Compound  Symmetry  Case  Theory  Remark  Result
InGaAlP3  P3m1  +1.5% shear strain between [0001] and [11-20]  r2SCAN  -  strain energy 0.627 meV per atom; shear stress σ_s 0.604 GPa
lithium ferrophosphate  R-3  biaxially strained by +4.5% in the (0001) plane  PET-OMat-S (machine-learned potential)  not the ground state  strain energy 25.31 meV per atom; average in-plane stress (tensile positive) 7.182 GPa
Sb2Se2Te  R-3m  +3% equibiaxial strain in (0001), other strain components zero  PBE+D3  -  strain energy 16.09 meV per atom; average in-plane stress (tensile positive) 2.782 GPa
cadmium mercury telluride (Cd3HgTe4)  Cm  -1.5% equibiaxial strain in (010), other strain components zero  PBEsol  -  strain energy 5.093 meV per atom; average in-plane stress (tensile positive) -1.488 GPa
Al2AsP  P-4m2  -0.5% uniaxial strain along [110]  HSE06  doubtful: it includes the strain energy of another functional's geometry  strain energy 0.159 meV per atom
lithium niobium bismuth oxide (Li2NbBiO6)  R3  biaxially strained by -1% in the (0001) plane  CHGNet 0.3.0 (machine-learned potential)  -  strain energy 0.953 meV per atom; average in-plane stress (tensile positive) -1.208 GPa
HfZr2N3  C2/m  -1% uniaxial strain along [001]  SevenNet-0 (machine-learned potential)  -  strain energy 0.888 meV per atom; axial stress under uniaxial loading (tensile positive) -2.338 GPa
GeSi7C8  P3m1  uniaxial ε_[0001] = +1.5%, ε_⊥ = 0  PET-OMAD-S (machine-learned potential)  -  strain energy 3.718 meV per atom; axial stress under uniaxial loading (tensile positive) 7.420 GPa
wurtzite aluminium phosphide  P6_3mc  biaxially strained by -2.4% in the (11-20) plane  MACE-MPA-0+D3(BJ) (machine-learned potential)  -  strain energy 11.87 meV per atom; average in-plane stress (tensile positive) -3.806 GPa
Co-Pt-Ni compound CoPt2Ni  Pmmm  biaxially strained by -3% in the (001) plane  SevenNet-l3i5 (machine-learned potential)  -  strain energy 30.79 meV per atom; average in-plane stress (tensile positive) -12.30 GPa
Mo3S4Se2  -  sheet, +0.5% biaxial strain in its plane  SevenNet-0 (machine-learned potential)  -  strain energy 0.707 meV per atom; mean in-plane 2D stress (positive = tensile) 0.743 N/m
ST12 germanium  -  uniaxial ε_[110] = +1.5%, ε_⊥ = 0  Tersoff (force field)  -  strain energy 1.315 meV per atom; axial stress under uniaxial loading (tensile positive) 1.285 GPa
sodium copper selenide (NaCuSe)  P4/nmm  uniaxial ε_[110] = +2.4%, ε_⊥ = 0  PBEsol  -  strain energy 1.511 meV per atom
Hg3STe2  P3m1  -0.75% uniaxial deformation along [0001]  PBEsol  -  strain energy 0.310 meV per atom; axial stress under uniaxial loading (tensile positive) -0.422 GPa
W-Mo compound W4Mo  C2/m  biaxially strained by +1.6% in the (100) plane  EAM (force field)  -  strain energy 13.28 meV per atom; average in-plane stress (tensile positive) 8.210 GPa
PbSnF4  C2221  -2% biaxial strain in the (010) plane  PET-OMAD-S (machine-learned potential)  -  strain energy 4.119 meV per atom; average in-plane stress (tensile positive) -1.978 GPa
PbSi3C4  P3m1  uniaxial ε_[11-20] = +1.5%, ε_⊥ = 0  PBEsol  -  strain energy 3.015 meV per atom; axial stress under uniaxial loading (tensile positive) 5.360 GPa
zinc metavanadate  C2  +2.25% equibiaxial strain in (001), other strain components zero  PBE  doubtful: it includes the strain energy of another functional's geometry  strain energy -4.600 meV per atom
tungsten molybdenum oxide (W2MoO9)  Cmmm  biaxially strained by +0.8% in the (001) plane  PW91  -  strain energy 2.707 meV per atom; average in-plane stress (tensile positive) 3.397 GPa
Ni-diopside (CaNiSi2O6)  -  +1% uniaxial deformation along [001]  rigid-ion Morse (force field)  -  strain energy 0.620 meV per atom; axial stress under uniaxial loading (tensile positive) 1.775 GPa
platinum palladium nickel silicide (Pt2PdNiSi4)  Pm  biaxially strained by -1% in the (100) plane  MACE-MPA-0 (machine-learned potential)  -  strain energy 2.239 meV per atom; average in-plane stress (tensile positive) -2.508 GPa
barium strontium zirconium oxide (BaSrZr2O6)  Pmm2  -1% uniaxial deformation along [100]  PBEsol  -  strain energy 1.354 meV per atom; axial stress under uniaxial loading (tensile positive) -2.773 GPa
cubic tungstic oxide  -  -1% uniaxial deformation along [001]  PBE  -  strain energy 2.840 meV per atom; axial stress under uniaxial loading (tensile positive) -6.362 GPa
SnSi4C5  P3m1  uniaxial ε_[0001] = +2%, ε_⊥ = 0  GFN1-xTB (tight binding)  -  strain energy 5.973 meV per atom; axial stress under uniaxial loading (tensile positive) 8.056 GPa
InGa3N4  P3m1  -1.6% uniaxial strain along [0001]  GFN1-xTB (tight binding)  -  strain energy 1.817 meV per atom; axial stress under uniaxial loading (tensile positive) -2.620 GPa
PdNiSi2  P21/m  +4.5% biaxial strain in the (001) plane, other dimensions held  PET-OMat-S (machine-learned potential)  -  strain energy 51.89 meV per atom; average in-plane stress (tensile positive) 12.21 GPa
barium indium niobate  P4/mmm  +3% equibiaxial strain in (001), other strain components zero  SevenNet-l3i5 (machine-learned potential)  -  strain energy 26.13 meV per atom; average in-plane stress (tensile positive) 8.630 GPa
Pd-Cu compound Pd3Cu  Cmmm  biaxially strained by +0.8% in the (001) plane  PET-OMAD-S (machine-learned potential)  -  strain energy 1.457 meV per atom; average in-plane stress (tensile positive) 2.096 GPa
4H-copper  P6_3/mmc  +1.5% uniaxial deformation along [11-20]  PET-OMat-S (machine-learned potential)  -  strain energy 1.019 meV per atom; axial stress under uniaxial loading (tensile positive) 1.751 GPa
strontium boride  Pm-3m  -0.8% uniaxial deformation along [110]  vdW-DF-C09  -  strain energy 0.423 meV per atom; axial stress under uniaxial loading (tensile positive) -1.581 GPa
nickel(II) tungstate  P2/c  +1.2% uniaxial deformation along [100]  CHGNet 0.3.0 (machine-learned potential)  -  strain energy 0.498 meV per atom; axial stress under uniaxial loading (tensile positive) 1.207 GPa
lithium magnesium gallium oxide (LiMg6GaO8)  P4/mmm  +1% uniaxial deformation along [110]  CHGNet 0.3.0 (machine-learned potential)  -  strain energy 0.539 meV per atom; axial stress under uniaxial loading (tensile positive) 1.803 GPa